First-principles data

Q: What does a calculation of effective masses (r²SCAN on HSE06's structure, without spin-orbit coupling) give for Ca2PN3 (space group Cmce, No. 64)?
A: The density-of-states mass of the electrons is 0.68 mₑ, the density-of-states mass of the holes is 2.49 mₑ, the mean hole mass is 0.88 mₑ, the electrons' least distance to the next band, among the states near their edge is 0.07 eV, the electron mass in the lightest direction is 0.42 mₑ and the electron mass in the heaviest direction is 1.11 mₑ.

Q: What does r2SCAN meta-GGA give for Mn2Pd6Cu (space group Immm, No. 71)?
A: The shear modulus is 51 GPa and the Young's modulus is 139 GPa.

Q: What does r2SCAN meta-GGA give for a neutral Vac_{O} center in NaIr2O6 (space group P-31m, No. 162) (O-rich)?
A: The formation energy is 2.56 eV.

Q: What does r2SCAN meta-GGA give for the Heusler Co2NbGa(110) surface?
A: The surface energy is 2.48 J/m2.

Q: What does r2SCAN meta-GGA give for ScInGaAlO6 (space group Pna21, No. 33) (no spin)?
A: The bulk modulus is 170 GPa.

Task: estimate the r²SCAN+rVV10 result for Pr2MnN3 (space group Immm).
Answer: surface energy of the lowest termination of the easiest face 1.22 J/m² and work function of the lowest termination of the easiest face 3.06 eV

Q: What does r2SCAN meta-GGA give for Nb5N6 (space group P63/mcm, No. 193)?
A: The net magnetic moment is 0.00 μB/atom.

Q: What does r2SCAN meta-GGA give for Nb3AsTe3 (space group P63/m, No. 176)?
A: The bulk modulus is 72 GPa.

Q: What does r2SCAN meta-GGA give for a B_{i} center in SrSiO3 (space group P-1, No. 2)?
A: The volume that one added B atom takes up is 3.5 Å³ and the change of the cell's net moment with one B atom added is 1 μB.

Q: What does HSE06 with spin-orbit coupling give for BiCuTe2 (space group Pnma, No. 62)?
A: The calculated band gap is 0.42 eV.

Q: What does r2SCAN meta-GGA give for Pd6AgHg5 (space group P2/m, No. 10)?
A: The formation energy is -0.22 eV/atom.

Q: What does r2SCAN meta-GGA give for ullmannite-type IrSbSe (space group P213, No. 198)?
A: The volume is 20.1 Å³/atom.